Crystal; Space group; System; Method; Result
orthorhombic Co₃Ni₃Cu₂; Pmm2, no. 25; superlattice with a 1 + 1 repeat; r2SCAN; net magnetic moment 0.93 μB per atom
triclinic Zn₂Sn₂Ge₂P₂BiAs; P1, no. 1; superlattice with a 2 + 2 repeat; r2SCAN; volume 23.4 Å³ per atom
monoclinic Ti₂Mo₂S₅Se₃; Cm, no. 8; -; r²SCAN+D3(BJ); mean distance from Mo to its 6 nearest neighbours 2.461 Å
cubic Ga₂RuIr; Fm3̄m, no. 225; -; HSE06; calculated band gap 0.00 eV
tetragonal Y₃PAs₂; I4/mmm, no. 139; -; PBEsol; "density of states within about 0.4 eV of the Fermi level 0.128 states/eV per atom; highest zone-centre vibration of the computed cell 275.4 cm⁻¹"
Co2Ni; Pnma; -; EAM (force field); volume 11.1 Å³ per atom
Ni2AlSi2; P-3m1; -; HSEsol; calculated band gap 0.00 eV
hexagonal RbZnAs; P6₃/mmc, no. 194; -; optB88-vdW; highest zone-centre vibration of the computed cell 232.7 cm⁻¹